{"formula": "WS1.778Se0.222", "sg": "P63/mmc, No. 194", "case": "random substitutional alloy", "xc": "r2SCAN+rVV10", "mean nearest-neighbour W–S distance [Å]": 2.41, "mean nearest-neighbour W–Se distance [Å]": 2.53}
{"formula": "LaSb0.244P0.756", "sg": "Fm-3m, No. 225", "case": "random substitutional alloy", "xc": "r2SCAN+rVV10", "mean nearest-neighbour La–Sb distance [Å]": 3.18, "mean nearest-neighbour La–P distance [Å]": 3.06}
{"formula": "Pb0.733In0.267Te", "sg": "Fm-3m", "case": "random alloy", "xc": "r2SCAN+rVV10", "mean nearest-neighbour Pb–Te distance [Å]": 3.23, "mean nearest-neighbour In–Te distance [Å]": 3.15}
{"formula": "Hg0.109Mg0.891S", "sg": "F-43m", "case": "random alloy", "xc": "r2SCAN+rVV10", "mean nearest-neighbour Hg–S distance [Å]": 2.55, "mean nearest-neighbour Mg–S distance [Å]": 2.44}
{"formula": "GdTi0.25Sc0.75O3", "sg": "Pnma", "case": "random alloy", "xc": "r2SCAN+U", "mean nearest-neighbour Ti–O distance [Å]": 2.06, "mean nearest-neighbour Sc–O distance [Å]": 2.10}
{"formula": "Ba2LaRu0.75Bi0.25O6", "sg": "P-1, No. 2", "case": "random substitutional alloy", "xc": "r2SCAN", "mean nearest-neighbour Ru–O distance [Å]": 1.97, "mean nearest-neighbour Bi–O distance [Å]": 2.09}
{"formula": "La3Ir0.5Ta0.5O7", "sg": "Cmcm, No. 63", "case": "random substitutional alloy", "xc": "r2SCAN", "mean nearest-neighbour Ir–O distance [Å]": 1.98, "mean nearest-neighbour Ta–O distance [Å]": 2.00}
{"formula": "V1.5Cr0.5WO6", "sg": "P42/mnm, No. 136", "case": "random substitutional alloy", "xc": "r2SCAN+U", "mean nearest-neighbour V–O distance [Å]": 2.01, "mean nearest-neighbour Cr–O distance [Å]": 1.99}
{"formula": "Lu0.75Sc0.25VO4", "sg": "I41/amd, No. 141", "case": "random substitutional alloy", "xc": "r2SCAN", "mean nearest-neighbour Lu–O distance [Å]": 2.32, "mean nearest-neighbour Sc–O distance [Å]": 2.26}
{"formula": "Mg0.889Zn0.111Te", "sg": "F-43m", "case": "random alloy", "xc": "r2SCAN+rVV10", "mean nearest-neighbour Mg–Te distance [Å]": 2.79, "mean nearest-neighbour Zn–Te distance [Å]": 2.66}
{"formula": "Co0.5Rh1.5MnAl", "sg": "Fm-3m", "case": "random alloy", "xc": "r2SCAN", "mean nearest-neighbour Co–Mn distance [Å]": 2.52, "mean nearest-neighbour Co–Al distance [Å]": 2.55, "mean nearest-neighbour Rh–Mn distance [Å]": 2.59, "mean nearest-neighbour Rh–Al distance [Å]": 2.58}
{"formula": "Cu2ZnSi0.5Ge0.5S4", "sg": "Pmn21, No. 31", "case": "random substitutional alloy", "xc": "r2SCAN", "mean nearest-neighbour Si–S distance [Å]": 2.15, "mean nearest-neighbour Ge–S distance [Å]": 2.24}
{"formula": "Ti3TeSe3", "sg": "C2/m, No. 12", "case": "random substitutional alloy", "xc": "r2SCAN+rVV10", "mean nearest-neighbour Ti–Te distance [Å]": 2.79, "mean nearest-neighbour Ti–Se distance [Å]": 2.64}
{"formula": "Gd2Ti0.5Ru1.5O7", "sg": "Fd-3m, No. 227", "case": "random substitutional alloy", "xc": "r2SCAN", "mean nearest-neighbour Ti–O distance [Å]": 1.97, "mean nearest-neighbour Ru–O distance [Å]": 2.00}
{"formula": "CdTe0.743S0.257", "sg": "F-43m, No. 216", "case": "random substitutional alloy", "xc": "r2SCAN+rVV10", "mean nearest-neighbour Cd–Te distance [Å]": 2.81, "mean nearest-neighbour Cd–S distance [Å]": 2.57}
{"formula": "V0.75Ti2.25O5", "sg": "P-1, No. 2", "case": "random substitutional alloy", "xc": "r2SCAN+U", "mean nearest-neighbour V–O distance [Å]": 2.07, "mean nearest-neighbour Ti–O distance [Å]": 2.02}
{"formula": "Cd0.864Ge0.136Se", "sg": "P63mc, No. 186", "case": "random substitutional alloy", "xc": "r2SCAN+rVV10", "mean nearest-neighbour Cd–Se distance [Å]": 2.65, "mean nearest-neighbour Ge–Se distance [Å]": 2.69}
{"formula": "Y0.5Ca1.5Ru2O7", "sg": "Fd-3m, No. 227", "case": "random substitutional alloy", "xc": "r2SCAN", "mean nearest-neighbour Y–O distance [Å]": 2.16, "mean nearest-neighbour Ca–O distance [Å]": 2.22}
{"formula": "Hf0.75Zr0.25SiO4", "sg": "I41/amd, No. 141", "case": "random substitutional alloy", "xc": "r2SCAN", "mean nearest-neighbour Hf–O distance [Å]": 2.19, "mean nearest-neighbour Zr–O distance [Å]": 2.20}
{"formula": "Sc0.875Y0.125VO4", "sg": "I41/amd, No. 141", "case": "random substitutional alloy", "xc": "r2SCAN", "mean nearest-neighbour Sc–O distance [Å]": 2.25, "mean nearest-neighbour Y–O distance [Å]": 2.34}
{"formula": "In0.244Al0.756Sb", "sg": "F-43m, No. 216", "case": "random substitutional alloy", "xc": "r2SCAN+rVV10", "mean nearest-neighbour In–Sb distance [Å]": 2.80, "mean nearest-neighbour Al–Sb distance [Å]": 2.67}
{"formula": "La0.25Sc0.75VO4", "sg": "I41/amd, No. 141", "case": "random substitutional alloy", "xc": "r2SCAN", "mean nearest-neighbour La–O distance [Å]": 2.47, "mean nearest-neighbour Sc–O distance [Å]": 2.27}
{"formula": "Ti1.5V0.5GaC", "sg": "P63/mmc", "case": "random alloy", "xc": "r2SCAN", "mean nearest-neighbour Ti–C distance [Å]": 2.10, "mean nearest-neighbour V–C distance [Å]": 2.03}
{"formula": "Ba0.095Pb0.905TiO3", "sg": "P4mm, No. 99", "case": "random substitutional alloy", "xc": "r2SCAN", "mean nearest-neighbour Ba–O distance [Å]": 2.76, "mean nearest-neighbour Pb–O distance [Å]": 2.65}
{"formula": "Fe0.75Al0.25Pt3", "sg": "Pm-3m, No. 221", "case": "random substitutional alloy", "xc": "r2SCAN", "mean nearest-neighbour Fe–Pt distance [Å]": 2.75, "mean nearest-neighbour Al–Pt distance [Å]": 2.75}
{"formula": "Ca0.25Sr0.75MoO4", "sg": "I41/a", "case": "random alloy", "xc": "r2SCAN", "mean nearest-neighbour Ca–O distance [Å]": 2.50, "mean nearest-neighbour Sr–O distance [Å]": 2.58}
{"formula": "Ti0.925Ce0.075O2", "sg": "Pbca", "case": "random alloy", "xc": "r2SCAN", "mean nearest-neighbour Ti–O distance [Å]": 1.97, "mean nearest-neighbour Ce–O distance [Å]": 2.20}
{"formula": "Au0.238Pt0.762Al2", "sg": "Fm-3m, No. 225", "case": "random substitutional alloy", "xc": "r2SCAN", "mean nearest-neighbour Au–Al distance [Å]": 2.61, "mean nearest-neighbour Pt–Al distance [Å]": 2.55}
{"formula": "BaZr0.5Bi0.5O3", "sg": "Pm-3m, No. 221", "case": "random substitutional alloy", "xc": "r2SCAN", "mean nearest-neighbour Zr–O distance [Å]": 2.11, "mean nearest-neighbour Bi–O distance [Å]": 2.20}
{"formula": "Zr0.233Ta0.767C", "sg": "Fm-3m, No. 225", "case": "random substitutional alloy", "xc": "r2SCAN", "mean nearest-neighbour Zr–C distance [Å]": 2.29, "mean nearest-neighbour Ta–C distance [Å]": 2.25}
{"formula": "Gd0.5La1.5Sn2O7", "sg": "Fd-3m, No. 227", "case": "random substitutional alloy", "xc": "r2SCAN", "mean nearest-neighbour Gd–O distance [Å]": 2.49, "mean nearest-neighbour La–O distance [Å]": 2.55}
{"formula": "CdTe0.629S0.371", "sg": "F-43m", "case": "random alloy", "xc": "r2SCAN+rVV10", "mean nearest-neighbour Cd–Te distance [Å]": 2.81, "mean nearest-neighbour Cd–S distance [Å]": 2.56}